Computed values

SnS (P-6m2)
functional: PBEsol
lowest optical phonon at the zone centre (negative if imaginary): -113.3 cm⁻¹

SiCO4 (P2)
functional: SevenNet-0 (machine-learned potential)
lowest optical phonon at the zone centre (negative if imaginary): 89.56 cm⁻¹

ZnHgSTe (R3m), lattice parameters set to CdHgSTe values
functional: LDA
lowest optical phonon at the zone centre (negative if imaginary): 36.99 cm⁻¹

Pb2SSe (R-3m), at 0.5 GPa
functional: PBEsol
lowest optical phonon at the zone centre (negative if imaginary): 56.18 cm⁻¹

GaB2As3 (Imm2)
functional: PET-OMat-S (machine-learned potential)
lowest optical phonon at the zone centre (negative if imaginary): 104.5 cm⁻¹

cubic SrTiO3, under uniaxial strain of +2.4% in the [111] direction
functional: LDA
lowest optical phonon at the zone centre (negative if imaginary): -83.14 cm⁻¹
mean electronic relative permittivity: 6.425
experiment: unstrained SrTiO3 (perovskite, Pm-3m): electronic permittivity 5.2

ilmenite-type ZnSnO3 (R-3), biaxially strained by +0.5% in the (0001) plane
functional: rigid-ion Morse (force field)
lowest optical phonon at the zone centre (negative if imaginary): 125.2 cm⁻¹

ZnSnS2 (Pmm2)
functional: PBEsol
lowest optical phonon at the zone centre (negative if imaginary): -99.18 cm⁻¹

Cd2SeTe (R3m)
functional: PBEsol
lowest optical phonon at the zone centre (negative if imaginary): 30.12 cm⁻¹

HfNbO4 (I-4m2)
functional: PBEsol
lowest optical phonon at the zone centre (negative if imaginary): 121.6 cm⁻¹

HfZrN2 (P4/mmm)
functional: SevenNet-0 (machine-learned potential)
lowest optical phonon at the zone centre (negative if imaginary): -39.93 cm⁻¹

LiCuBr2 (Pmn21), lattice parameters set to LiCuCl2 values
functional: PBEsol
lowest optical phonon at the zone centre (negative if imaginary): 15.60 cm⁻¹
mean electronic relative permittivity: 5.003

trigonal Te, under uniaxial strain of -0.75% in the [11-20] direction
functional: PBE+D3(BJ)
lowest optical phonon at the zone centre (negative if imaginary): 77.62 cm⁻¹

LiRu2CuO6 (R32)
functional: MACE-MPA-0 (machine-learned potential)
lowest optical phonon at the zone centre (negative if imaginary): -189.6 cm⁻¹

B2 TiRu (Pm-3m), (110) biaxial strain, ε∥ = +1.6%, ε⊥ = 0
functional: PBEsol
lowest optical phonon at the zone centre (negative if imaginary): 208.8 cm⁻¹

cubic perovskite KMgH3
functional: r2SCAN
lowest optical phonon at the zone centre (negative if imaginary): 194.6 cm⁻¹

beta-Sn (I41/amd), under uniaxial strain of -1.6% in the [110] direction
functional: PBEsol
lowest optical phonon at the zone centre (negative if imaginary): 49.56 cm⁻¹

Sm-type Li, under uniaxial strain of -1% in the [0001] direction
functional: BLYP
lowest optical phonon at the zone centre (negative if imaginary): 115.3 cm⁻¹

Na3PSe4 (I-43m), on the lattice of Na3SbSe4
functional: r2SCAN
lowest optical phonon at the zone centre (negative if imaginary): 51.77 cm⁻¹

Ti2PdNiSi4 (Pm)
functional: PBEsol
lowest optical phonon at the zone centre (negative if imaginary): 96.82 cm⁻¹

KLaIrO4 (I4mm)
functional: SevenNet-l3i5 (machine-learned potential)
lowest optical phonon at the zone centre (negative if imaginary): 59.82 cm⁻¹

LaPb2TaO6 (R-3)
functional: SevenNet-l3i5+D3(BJ) (machine-learned potential)
lowest optical phonon at the zone centre (negative if imaginary): 49.22 cm⁻¹

VTiSi2 (Cmmm)
functional: PBEsol
lowest optical phonon at the zone centre (negative if imaginary): 77.12 cm⁻¹

Ni2Ag3Cu11 (P3m1)
functional: PET-OMat-S (machine-learned potential)
lowest optical phonon at the zone centre (negative if imaginary): 18.87 cm⁻¹

K2HF (P4/mmm), +3% biaxial strain in the (110) plane, other dimensions held
functional: PBEsol
lowest optical phonon at the zone centre (negative if imaginary): 85.82 cm⁻¹
mean electronic relative permittivity: 2.365
long-wavelength refractive index (mean over directions): 1.538

TiMoCo6 (P-6m2)
functional: SevenNet-l3i5 (machine-learned potential)
lowest optical phonon at the zone centre (negative if imaginary): 78.40 cm⁻¹

rhombohedral Bi (R-3m)
functional: SevenNet-l3i5 (machine-learned potential)
lowest optical phonon at the zone centre (negative if imaginary): 65.48 cm⁻¹

Mn3NiCu2Al6 (P2/m)
functional: SevenNet-0 (machine-learned potential)
lowest optical phonon at the zone centre (negative if imaginary): 63.63 cm⁻¹

W2MoO9 (Cmmm)
functional: PBE
lowest optical phonon at the zone centre (negative if imaginary): -418.8 cm⁻¹

1T-SnSe2 (P-3m1), +2.25% uniaxial strain along [11-20], other dimensions held
functional: revPBE+D3(BJ)
lowest optical phonon at the zone centre (negative if imaginary): 131.9 cm⁻¹

LiMgAuSn (F-43m)
functional: optB88-vdW
lowest optical phonon at the zone centre (negative if imaginary): 104.3 cm⁻¹

tetragonal KNbO3, -2.25% strain along [110], no Poisson relaxation
functional: PBEsol
lowest optical phonon at the zone centre (negative if imaginary): 48.35 cm⁻¹
mean electronic relative permittivity: 5.678
long-wavelength refractive index (mean over directions): 2.383
experiment: unstrained KNbO3 (Amm2): electronic permittivity 4.5 (single crystal, at 1060 nm, square of refractive index at 1.06 um), refractive index 2.33 (at 633 nm)